Computed values

Task: estimate the PBEsol result for RuRhGa2 (Fm-3m) (on the lattice of RuCoGa2).
Answer: nearest-neighbor distance averaged over all atoms 2.532 Å and ⟨dNN⟩ (Rh site, 8-fold coordination) 2.532 Å

Q: What does r2SCAN give for SnSe2 (Fd-3m) (on the lattice of SnS2)?
A: The nearest-neighbor distance averaged over all atoms is 2.662 Å and the ⟨dNN⟩ (Se site, 3-fold coordination) is 2.662 Å.

Q: What does PBE give for ordered MgTe0.25Se0.75 (R3m) (-3% biaxial strain in the (0001) plane, other dimensions held)?
A: The nearest-neighbor distance averaged over all atoms is 2.576 Å, the minimum first-shell distance around Se is 2.555 Å and the longest Se bond length in the first coordination shell is 2.568 Å.

Task: estimate the rev-vdW-DF2 result for In3AlB2N6 (Cm) (on the lattice of Ga3AlB2N6).
Answer: nearest-neighbor distance averaged over all atoms 1.756 Å and average distance from the In site to the atoms in its nearest-neighbour shell 2.168 Å

Q: What does PBE+D3(BJ) give for As1 B4 N3 (P-6m2) (on the lattice of B4N3P)?
A: The nearest-neighbor distance averaged over all atoms is 1.572 Å and the ⟨dNN⟩ (As site, 3-fold coordination) is 1.572 Å.

Q: What does PBEsol give for H4 Ni1 Pt1 Rb4 (P4/mmm) (on the lattice of K4PtNiH4)?
A: The nearest-neighbor distance averaged over all atoms is 2.053 Å and the average distance from the Rb site to the atoms in its nearest-neighbour shell is 2.985 Å.

Q: What does PBEsol give for hcp Pt (P63/mmc) (+4.5% biaxial strain in the (0001) plane, other dimensions held)?
A: The nearest-neighbor distance averaged over all atoms is 2.850 Å, the minimum first-shell distance around Pt is 2.850 Å and the longest Pt bond length in the first coordination shell is 2.866 Å.

Q: What does PBE give for ordered W0.5Mo0.5 (Cmmm) (+1.6% uniaxial strain along [001], other dimensions held)?
A: The nearest-neighbor distance averaged over all atoms is 2.749 Å, the minimum first-shell distance around Mo is 2.749 Å and the longest Mo bond length in the first coordination shell is 2.775 Å.

Q: What does PBE+D3(BJ) give for berndtite (SnS2) (P-3m1) (+0.75% shear strain between [11-20] and [0001])?
A: The nearest-neighbor distance averaged over all atoms is 2.582 Å, the minimum first-shell distance around S is 2.582 Å and the longest S bond length in the first coordination shell is 2.585 Å.

Task: estimate the PBE result for O4 Si1 Ti1 (P63) (on the lattice of GeSiO4).
Answer: nearest-neighbor distance averaged over all atoms 1.647 Å

Task: estimate the r2SCAN result for Al2 As3 In1 (P3m1) (-3% biaxial strain in the (0001) plane, other dimensions held).
Answer: nearest-neighbor distance averaged over all atoms 2.443 Å, minimum first-shell distance around In 2.535 Å and longest In bond length in the first coordination shell 2.599 Å

Task: estimate the PBE result for Ag1 Sb3 (Pm-3m) (on the lattice of AgBi3).
Answer: nearest-neighbor distance averaged over all atoms 3.446 Å and ⟨dNN⟩ (Sb site, 12-fold coordination) 3.446 Å

Q: What does PBE give for a sheet of MnI2?
A: The nearest-neighbor distance averaged over all atoms is 2.914 Å, the vertical distance between the top and bottom atoms is 3.305 Å, the a is 4.158 Å and the ⟨dNN⟩ (Mn site, 4-fold coordination) is 2.914 Å.

Task: estimate the PBE result for B2 Co1 Ni3 (Fmm2) (+3% uniaxial strain along [001], other dimensions held).
Answer: nearest-neighbor distance averaged over all atoms 2.140 Å, minimum first-shell distance around Co 2.129 Å and longest Co bond length in the first coordination shell 2.729 Å

Task: estimate the PBE result for ordered Cu3Sn0.5Ge0.5 (Pmm2) (+3% uniaxial strain along [001], other dimensions held).
Answer: nearest-neighbor distance averaged over all atoms 2.644 Å, minimum first-shell distance around Cu 2.616 Å and longest Cu bond length in the first coordination shell 3.004 Å

Task: estimate the PBE result for rock-salt HfC (-3% uniaxial strain along [001], other dimensions held).
Answer: nearest-neighbor distance averaged over all atoms 2.259 Å, minimum first-shell distance around C 2.259 Å and longest C bond length in the first coordination shell 2.328 Å

Task: estimate the PBE result for Al2 Ga1 Mn2 Pb1 (P4mm) (on the lattice of Mn2GaAl2Ge).
Answer: nearest-neighbor distance averaged over all atoms 2.515 Å and ⟨dNN⟩ (Pb site, 9-fold coordination) 2.718 Å

Task: estimate the PBEsol result for TaRuRhCo (Pmmm) (+3% uniaxial strain along [010], other dimensions held).
Answer: nearest-neighbor distance averaged over all atoms 2.669 Å, minimum first-shell distance around Ta 2.669 Å and longest Ta bond length in the first coordination shell 2.721 Å

Task: estimate the PBE result for YLuO3 (P3m1) (+3% biaxial strain in the (0001) plane, other dimensions held).
Answer: nearest-neighbor distance averaged over all atoms 2.311 Å, minimum first-shell distance around Lu 2.225 Å and longest Lu bond length in the first coordination shell 2.254 Å

Task: estimate the PBEsol result for Na5Cl4Br (R-3m) (-2.25% biaxial strain in the (0001) plane, other dimensions held).
Answer: nearest-neighbor distance averaged over all atoms 2.777 Å, minimum first-shell distance around Na 2.766 Å and longest Na bond length in the first coordination shell 2.873 Å

Task: estimate the r2SCAN result for L10 TiRh (+3.6% biaxial strain in the (001) plane, other dimensions held).
Answer: nearest-neighbor distance averaged over all atoms 2.748 Å, minimum first-shell distance around Rh 2.748 Å and longest Rh bond length in the first coordination shell 3.047 Å

Task: estimate the PBE result for Ga1 In1 O7 Zn4 (P63/mmc) (+2.4% biaxial strain in the (0001) plane, other dimensions held).
Answer: nearest-neighbor distance averaged over all atoms 2.020 Å, minimum first-shell distance around O 1.966 Å and longest O bond length in the first coordination shell 2.246 Å

Q: What does PBEsol give for Ta2NbN3 (P-62m) (+3% uniaxial strain along [0001], other dimensions held)?
A: The nearest-neighbor distance averaged over all atoms is 2.085 Å, the minimum first-shell distance around Ta is 2.034 Å and the longest Ta bond length in the first coordination shell is 2.178 Å.

Task: estimate the r2SCAN result for a 2D slab of Re1 S4 W1 (+2% uniaxial strain along a shortest lattice vector, other dimensions held).
Answer: nearest-neighbor distance averaged over all atoms 2.391 Å, vertical distance between the top and bottom atoms 3.092 Å, minimum first-shell distance around Re 2.373 Å and longest Re bond length in the first coordination shell 2.405 Å